HSE run on (010)-oriented Al5Cu2AgCo2 surface in Cm, 6.0 Å film finished: calculated bandgap energy = 0.00 eV
r²SCAN run on (110)-oriented V3PN surface in Cmcm, 8.8 Å film finished: surface formation energy = 2.23 J m⁻²
HSEsol run on AlGaS3 in Cmc21 finished: calculated bandgap energy = 3.52 eV
r²SCAN run on AlGa2InSb4 in P-42m, Ni_Ga center, 1 in 8 finished: substitution energy E_sub = 1.59 eV
PBEsol+D3(BJ) run on Sb2SSeI2 in Pm, sheet, 3 layers finished: hole effective mass m_h* harmonically averaged over directions = 1.363 m0
Stillinger-Weber (force field) run on Hg2SeTe in I-42d finished: V/N = 30.8 Å^3/atom
PET-OMat-S (machine-learned potential) run on InAl7P2As6 in R3m, neutral Al vacancy (site 7 of 7), 48-atom cell, from the pure elements finished: E_form = 3.88 eV
BEEF-vdW run on SnZr4Se10 in C2/m finished: calculated bandgap energy = 0.33 eV